DFT results

With HSE06, we obtain for NaBeH3 (Pnma) an ε_∞ of 2.76, a frequency of the lowest Γ-point optical mode of -88 cm-1 and a highest phonon frequency at Γ with the non-analytical term correction of 1935 cm-1.
Calculations on Li2CrF5 (C2/m) with r²SCAN+U yield a formation enthalpy of -3.07 eV atom⁻¹.
With r²SCAN, we obtain for PbLaOF₃ (No. 160) a ρ_calc of 6.98 g/cc, a ΔE vs. competing phases of 82 meV per atom and a cohesion energy of 5.38 eV atom⁻¹.
Calculations on InBr (Cmcm) with r²SCAN, without spin-orbit coupling yield an effective mass of electrons of 0.23 m_0.